Computed values

1. clean (110) surface of tungsten, reaction C2H5S* → C2H4 + SH* at a full inhibitor layer of diethyl sulfide (bound by Et2S → C2H5S* + C2H5*; 2.7 per nm²), 1.48 nm² surface unit cell: transition-state theory on r²SCAN+rVV10 (remark: this method missed its lab check on layers' densities and losses; a higher saddle may lie on the way; the loss may only thin the layer; with estimated vibrations) log10 of the net rate per site in s⁻¹, ignoring competing reactions (150 °C) -3.2, log10 of the net rate per site in s⁻¹, ignoring competing reactions (250 °C) 0.0, log10 of the net rate per site in s⁻¹, ignoring competing reactions (350 °C) 2.2, log10 of the net rate per site in s⁻¹, ignoring competing reactions (450 °C) 3.7
2. ZrO2 in the tetragonal P42/nmc phase, coherent with the (111) plane of the polar phase at 0% biaxial strain, in its own most stable orientation: r²SCAN (remark: not checked against measurements) shortest edge of the pseudocubic cell 5.091 Å, middle edge of the pseudocubic cell 5.093 Å, longest edge of the pseudocubic cell 5.235 Å
3. Ir (space group No. 225), uniaxial tension along [100] superimposed on a constant hydrostatic pressure of 8 GPa, other stress components relaxed, stress and strain relative to the hydrostatic state: PBEsol (remark: past the first instability in r2SCAN) true tensile stress (at 12.5% tensile strain) 48.6 GPa, true tensile stress (at 15% tensile strain) 52.5 GPa, true tensile stress (at 17.5% tensile strain) 55.5 GPa, true tensile stress (at 20% tensile strain) 57.3 GPa, true tensile stress (at 22.5% tensile strain) 58.1 GPa, true tensile stress (at 25% tensile strain) 58.8 GPa
4. reaction 3 Al(N(CH3)2)3(g) + Sc(N(CH3)2)3(g) → Al3Sc(s) + 12 CH3NCH2(g) + 6 H2(g): r²SCAN+rVV10//rev-vdW-DF2 (remark: this method missed its lab check, putting depositions too far uphill) electronic reaction energy 17.23 eV, reaction free energy with each gas at 1 bar (200 °C) 5.35 eV, reaction free energy with each gas at 1 bar (300 °C) 3.30 eV, reaction free energy with each gas at 1 bar (400 °C) 1.24 eV
5. bare C54-TiSi2(001) surface relative to amorphous HfO2 (OH density 6.7 nm⁻²), initial uptake of tetrakis(dimethylamido)hafnium after the inhibitor butylphosphonic acid (100 Pa; a full layer wherever it stays), precursor pressure of 10 Pa: transition-state theory on rev-vdW-DF2//r²SCAN+rVV10 (no better than guessing on published processes) (remark: this method missed its lab check on sticking probabilities; first steps on ideal surfaces, not a film's selectivity; one patch of a glass that a learned potential made; the slab has a lower form; this approach missed its lab check on selectivity; uptake on HfO2 is rough; uptake on TiSi2(001) is rough) log10 of the uptake rate on TiSi2(001) over that on HfO2 (150 °C) 2.4, log10 of the uptake rate on TiSi2(001) over that on HfO2 (250 °C) 2.1
6. gaseous GeCl(NMe2), name: chloro(dimethylamido)germanium: binary-encounter-Bethe (BEB) theory on Hartree-Fock orbitals with an ωB97M-V threshold (remark: not checked against measurements) electron-impact ionization rate coefficient (Maxwellian electrons, kT = 2 eV) 5e-16 m³/s, electron-impact ionization rate coefficient (Maxwellian electrons, kT = 3 eV) 3.6e-15 m³/s, electron-impact ionization rate coefficient (Maxwellian electrons, kT = 5 eV) 2.1e-14 m³/s, electron-impact ionization rate coefficient (Maxwellian electrons, kT = 10 eV) 1e-13 m³/s
7. H/Si(111) (1 ML, one H on each top Si), O atom (in C2H5O2; bonded to H and C) of reacted acetic acid (turned into C2H5O2 (with H from the slab, on Si)), areal coverage of 0.87 per square nanometer: HSE06 ΔSCF on r²SCAN+rVV10 geometries (remark: not checked against measurements; other products may be lower) core-level O 1s binding-energy shift (relative to O bonded to H and C in gaseous AcOH) -2.45 eV
8. bare (110) face of NiAl, Ga atom (bonded to 3 C, and to Ni and 2 Al of the surface) of intact adsorbed GaEt3, areal coverage of 1.08 per square nanometer: RPBE ΔSCF on r²SCAN+rVV10 geometries (remark: its lab check passed, but had no case like this; its calibration, in a metal, may not carry over; at best metastable, as a reacted form is lower) core-level Ga 2p3/2 binding energy (from the Fermi level, calibrated to one measured line) 1115.98 eV
9. amorphous InGaZnO4 (cooled at 3 K/ps), O atom (bonded to 1 In, 1 Ga and 2 Zn; to 1 In, 1 Ga and 1 Zn without the defect; 3.16 Å from the defect) at interstitial H (charge -1; as a hydroxyl; nearest metals Ga at 2.4 Å, Ga at 2.4 Å, Zn at 2.5 Å, In at 3.1 Å and In at 3.2 Å): HSE06 on r²SCAN geometries (remark: such values missed their lab check; a learned potential made the glass; metals trap two of the electrons, and in HSE06 such forms are almost never as stable as charge +1; includes a lasting rearrangement of the glass) quadrupole coupling C_Q of ¹⁷O -2.58 MHz
10. aqueous cleavage of the Si-O bond of Si(CH3)(OH)2-OSiH3 (a cluster model of a low-k organosilicate) by water (helped by H2PO4⁻), 3 added explicit waters, c(etchant) = 1 mol/L, along the associative path: LC-ωPBE-D3(BJ)/SMD//B3LYP-D4 (remark: this method missed its lab check) Gibbs energy of the reactant complex relative to the separated reactants (25 °C) 13.6 kJ/mol, Gibbs energy of the intermediate relative to the separated reactants (adduct, 25 °C) 78.5 kJ/mol, Gibbs energy of the product complex relative to the separated reactants (25 °C) 22.5 kJ/mol
11. 2H-MoS2, interstitial oxygen atom: HSE06 (remark: a further charge may be stable; a lower state may be missing; this method missed its lab check) only stable charge 0.00 e
12. unimolecular decomposition SiBrI2⁻ → I⁻ + SiBrI in vacuum: ωB97M-V//ωB97X-D3(BJ) (remark: not checked against measurements) dissociation energy at 0 K 1.70 eV
13. NiAl3 (space group No. 62): r²SCAN + Boltzmann transport (remark: this method missed its lab check) electron mean free path at 295 K, as ρλ over the phonon-limited resistivity (along a) 12.6 nm, electron mean free path at 295 K, as ρλ over the phonon-limited resistivity (along b) 10.3 nm, electron mean free path at 295 K, as ρλ over the phonon-limited resistivity (along c) 10.9 nm, current-weighted electron mean free path at 295 K (along a) 14.8 nm, current-weighted electron mean free path at 295 K (along b) 11.6 nm, current-weighted electron mean free path at 295 K (along c) 12.2 nm
14. W_Se in free-standing monolayer 2H-WSe2 under 2% biaxial compressive strain: rev-vdW-DF2 (remark: the same atoms are lower as another defect; not checked against measurements) formation energy when neutral (from bcc W and solid Se) 6.02 eV, formation energy when neutral (W-rich) 5.30 eV, formation energy when neutral (Se-rich) 7.47 eV
15. Ru_3 cluster on the clean distorted cubic TaN(100) surface, most stable cluster geometry obtained, surface reaction not included: PBEsol (remark: the same calculation in r2SCAN+rVV10 missed its lab check; a soft, vacancy-free slab, unlike the real crystal) energy per atom relative to the bulk metal 1.83 eV, binding energy per atom against free atoms (positive if bound) 5.94 eV
16. TiB2 (space group P6/mmm), O migration by the interstitial mechanism, in the fastest direction, within the (001) plane, under 1 bar each of H2O and H2, as if the solution stayed dilute and no compound formed: RPBE + harmonic transition-state theory on rescaled r²SCAN geometries and vibrations (remark: not checked against measurements) log10 of the permeability in atoms/(m s) (100 °C) -57.6, log10 of the permeability in atoms/(m s) (400 °C) -23.1, log10 of the permeability in atoms/(m s) (800 °C) -6.9
17. SiGe (space group F-43m) doped with 2.2×10²⁰ cm⁻³ P occupying 0.926% of the Ge sublattice, ordered alloy, periodically repeated neutral dopants, lattice constants fixed at the undoped r2SCAN values, no SOC: r²SCAN (remark: not checked against measurements) Fermi level above the conduction band edge (undoped host with as many electrons in jellium) 0.105 eV
18. [Zn(SO4)(OH)(H2O)4]- in aqueous media, octahedral, singlet, ligand bound by 1 sulfuryl O; ligand, in any protonation state: sulfate: ωB97M-V/SMD//B3LYP-D4 with 12 explicit outer waters total intrinsic atomic orbital charge on the outer waters -0.28 e
19. Ta3B2 (space group No. 127): r²SCAN + Boltzmann transport (remark: this method missed its lab check) phonon-limited resistivity at 373 K (along a) 14.7 μΩ cm, phonon-limited resistivity at 373 K (along c) 8.66 μΩ cm, phonon-limited resistivity at 373 K (averaged over directions) 11.9 μΩ cm
20. amorphous In-Ga-Zn oxide (In:Ga:Zn = 1:4:1), O atom (bonded to 1 In and 2 Ga; 3.47 Å from the defect) at an O vacancy holding two H (charge +2; as one H on metal and a hydroxyl; the missing O was bonded to 1 In and 2 Ga; nearest metals Ga at 1.6 Å, Ga at 2.0 Å, In at 2.6 Å, Ga at 3.2 Å and Ga at 3.3 Å): LAK on r²SCAN geometries (remark: such values missed their lab check; a learned potential made the glass) quadrupole coupling C_Q of ¹⁷O 3.58 MHz
21. MoPt2-type Pt2W, r2SCAN-relaxed structure, a < b < c: r²SCAN ballistic conductance per area (across the (111) plane) 1.03 ×10¹⁵ S/m²
22. tetragonal perovskite TiPbO3, gallium-for-lead substitution, chemical potentials referenced to the elemental phases: HSE06 (remark: not checked against measurements) formation energy with Fermi level in mid gap -0.12 eV, most stable charge with Fermi level in mid gap 1 e, formation energy with Fermi level at valence band top (charge +1) -1.69 eV, formation energy with Fermi level at valence band top (charge -1) 2.75 eV
23. an isolated pair of neutral Sr and Cd atoms, lowest electronic state found, head-on collision, by centre-of-mass energy: scalar-relativistic MP2 (remark: not checked against measurements) distance of closest approach (at 3000 eV) 0.4808 Å
24. wurtzite GaN(0001) film sandwiched between two Ta(110) electrodes under short-circuit boundary conditions, 8 cation planes thick, bcc Ta strained to fit the film, single domain: RPBE on r²SCAN+rVV10 geometries (remark: the same calculation in HSE06 missed its lab check; an interface reacted; carriers spilled into the film in r2SCAN+rVV10, so barriers and fields reflect a pinned band edge, not the interface; in GaN, electron barriers came out too high and hole barriers too low) electron barrier (interface that the polarization points away from) -0.52 eV, electron barrier (interface that the polarization points toward) 0.81 eV, hole barrier (interface that the polarization points away from) 2.50 eV, hole barrier (interface that the polarization points toward) 1.17 eV